* bare amorphous InGaZnO4, surface In atom (bonded to 4 O, and to Cl of the adsorbate; 1.0 Å below the adsorbate-free surface's top heavy atom) beside intact adsorbed InCl3, coverage 0.86 per nm²: PBEsol ΔSCF on r²SCAN+rVV10 geometries (remark: its lab check passed, but had no case like this; one small patch, and a learned potential made the glass; its calibration, in a metal, may not carry over) binding energy Eb of the indium 3d5/2 level with respect to the vacuum level of the surface without adsorbates (calibrated to one measured line) 450.28 eV
* bare Co(0001), In atom (in CH3In; bonded to C, and to 3 Co of the surface) of reacted InMe3 (split into CH3In (on Co) and 2 × CH3 (on Co)), coverage 1.19 per nm²: PBEsol ΔSCF on r²SCAN+rVV10 geometries (remark: its lab check passed, but had no case like this; its calibration, in a metal, may not carry over; other products may be lower) binding energy Eb of the indium 3d5/2 level with respect to the Fermi energy after calibration to one experimental line 443.97 eV
* F-terminated amorphous Al2O3 (7.2 F nm⁻²), In atom (bonded to 3 C, and to F of the surface) of intact adsorbed InMe3, surface concentration Γ = 0.90 nm⁻²: r²SCAN ΔSCF on r²SCAN+rVV10 geometries (remark: its lab check passed, but had no case like this; one small patch, and a learned potential made the glass; the surface is metastable, as it has a lower form; its calibration, in a metal, may not carry over; at best metastable, as a reacted form is lower; a bond of the surface opens) binding energy Eb of the indium 3d5/2 level with respect to the vacuum level of the surface without adsorbates (calibrated to one measured line) 452.10 eV
* hydroxylated bixbyite In2O3(111), with 3.4 bridging OH per nm², surface In atom (bonded to 5 O, and to S of the adsorbate; 1.4 Å below the adsorbate-free surface's top heavy atom; one of 2 alike) beside the adsorbed product of the step OH* + EtSH → SEt* + H2O, coverage 0.56 per nm²: PBEsol ΔSCF on r²SCAN+rVV10 geometries (remark: its lab check passed, but had no case like this; its calibration, in a metal, may not carry over; the product may have lower forms) binding energy Eb of the indium 3d5/2 level with respect to the vacuum level of the surface without adsorbates (calibrated to one measured line) 448.32 eV
* gaseous tris(dimethylamido)indium (In(NMe2)3), In atom (bonded to 3 N), free molecule: HSE06 ΔSCF on r²SCAN+rVV10 geometries (remark: its lab check passed, but lacked some of these elements; its calibration, in a metal, may not carry over) In 3d5/2 BE (vs. E_vac, one-point calibration to experiment) 450.22 eV
* (110) surface of molybdenum with a 2×1 superstructure of oxygen in threefold hollows at half-monolayer coverage, In atom (in CH3In; bonded to C, and to 3 Mo of the surface) of reacted InMe3 (split into CH3In (on Mo) and 2 × CH3 (on Mo)), surface concentration Γ = 0.89 nm⁻²: PBEsol ΔSCF on r²SCAN+rVV10 geometries (remark: its lab check passed, but had no case like this; its calibration, in a metal, may not carry over; other products may be lower) binding energy Eb of the indium 3d5/2 level with respect to the Fermi energy after calibration to one experimental line 444.51 eV
* gaseous indium tribromide (InBr3), In atom (bonded to 3 Br), isolated molecule: PBEsol ΔSCF on r²SCAN+rVV10 geometries (remark: its lab check passed, but lacked some of these elements; its calibration, in a metal, may not carry over) In 3d5/2 BE (vs. E_vac, one-point calibration to experiment) 452.78 eV
* clean InP(110) surface, surface In atom (bonded to 3 P, and to O of the adsorbate; 0.5 Å below the adsorbate-free surface's top heavy atom) beside intact adsorbed EtOH, surface concentration Γ = 0.68 nm⁻²: HSE06 ΔSCF on r²SCAN+rVV10 geometries (remark: its lab check passed, but had no case like this; its calibration, in a metal, may not carry over) binding energy Eb of the indium 3d5/2 level with respect to the vacuum level of the surface without adsorbates (calibrated to one measured line) 449.29 eV
* gaseous (3-dimethylaminopropyl)dimethylindium (InMe2(dmp)), In atom (bonded to 3 C and N), free molecule: RPBE ΔSCF on r²SCAN+rVV10 geometries (remark: its lab check passed, but lacked some of these elements; its calibration, in a metal, may not carry over) In 3d5/2 BE (vs. E_vac, one-point calibration to experiment) 449.08 eV
* (101) surface of α-cristobalite SiO2 with a single-silanol density of 4.9 nm⁻², In atom (in C6H19HfInN3O2; bonded to 2 O and N, and to 2 O of the surface) of the adsorbed product of the step In-O-H* + Hf(NMe2)4 → In-O-Hf(NMe2)3* + HNMe2 (earlier: InMe3 binds at O-H and loses Me as CH4, then H2O replaces the grafted group's Me with OH, releasing CH4 (twice)), surface concentration Γ = 0.61 nm⁻²: PBEsol ΔSCF on r²SCAN+rVV10 geometries (remark: its lab check passed, but had no case like this; its calibration, in a metal, may not carry over; the product may have lower forms) binding energy Eb of the indium 3d5/2 level with respect to the vacuum level of the surface without adsorbates (calibrated to one measured line) 450.75 eV
* bare C54-TiSi2(001), In atom (in C2H6In; bonded to 2 C, and to 2 Si and 2 Ti of the surface) of reacted InMe3 (split into C2H6In (on Si and Ti) and CH3 (on Si)), coverage 0.64 per nm²: RPBE ΔSCF on r²SCAN+rVV10 geometries (remark: its lab check passed, but had no case like this; the thin slab distorts; the surface is metastable, as it has a lower form; its calibration, in a metal, may not carry over; other products may be lower) binding energy Eb of the indium 3d5/2 level with respect to the Fermi energy after calibration to one experimental line 444.13 eV
* clean (010) face of orthorhombic NiSi (Pnma, shortest axis b), In atom (bonded to 2 C, and to 2 Ni of the surface) of intact adsorbed InMe3, surface concentration Γ = 0.89 nm⁻²: r²SCAN ΔSCF on r²SCAN+rVV10 geometries (remark: its lab check passed, but had no case like this; the thin slab distorts; the surface is metastable, as it has a lower form; partly dissociated, with a bond stretched by over 18%; its calibration, in a metal, may not carry over; at best metastable, as a reacted form is lower) binding energy Eb of the indium 3d5/2 level with respect to the Fermi energy after calibration to one experimental line 443.80 eV
* Si(100)-(2×1) with the dangling bond of every dimer atom saturated by one H, In atom (in C2H6In; bonded to 2 C, and to Si of the surface) of the adsorbed product of the step Si-H* + InMe3 → Si-InMe2* + CH4, surface concentration Γ = 0.85 nm⁻²: PBEsol ΔSCF on r²SCAN+rVV10 geometries (remark: its lab check passed, but had no case like this; its calibration, in a metal, may not carry over; the product may have lower forms) binding energy Eb of the indium 3d5/2 level with respect to the vacuum level of the surface without adsorbates (calibrated to one measured line) 449.23 eV
* hydroxylated wurtzite ZnO(0001), with 5.6 bridging OH per nm², In atom (in C2H6In; bonded to 2 C, and to 2 O of the surface) of the adsorbed product of the step O-H* + InMe3 → O-InMe2* + CH4, coverage 0.92 per nm²: r²SCAN ΔSCF on r²SCAN+rVV10 geometries (remark: its lab check passed, but had no case like this; the slab has an unscreened polarization field; the slab's own field lowers the top's lines by roughly 0.2 eV against the substrate's; its calibration, in a metal, may not carry over; the product may have lower forms) binding energy Eb of the indium 3d5/2 level with respect to the vacuum level of the surface without adsorbates (calibrated to one measured line) 447.34 eV